Ca2NpTcN5 (Cmc21, No. 36) by DFT-r2SCAN => calculated least direct gap 0.33 eV, calculated band gap with spin-orbit coupling 0.24 eV
Tl2InI5 (Cm, No. 8) by r²SCAN+rVV10 => energy above hull 92 meV/atom, cohesive energy 2.42 eV/atom, density 5.28 g/cm³, formation energy with spin-orbit coupling -0.539 eV/atom
Eu3ZnNb2O9 (P-3m1, No. 164) by DFT-r2SCAN => electron mass (in the ab plane) 0.74 m_e, electron mass (along c) 0.89 m_e
Zr6RuSn2 (P-62m) by DFT-r2SCAN => colour CIELAB (L*) 76, colour CIELAB (a*) 5, colour CIELAB (b*) 1, colour CIELAB (C*) 5